SG4 gives La₅C (space group R3̄m) a calculated band gap of 0.00 eV. DFT-r2SCAN gives ordered Mg₀.₂Cd₀.₂Zn₀.₆S (space group R3m) a calculated band gap of 2.21 eV.